DFT results

We ran optB86b-vdW on orthorhombic V₃WO₈ (Cmmm, orthorhombic) (using the Nb₃WO₈ cell parameters) and found that its N(E) within ~0.4 eV of E_F is 0.530 states/eV per atom, its spin polarisation near the Fermi level is 79.42 % and its highest spin moment of any atom is 1.642 μB.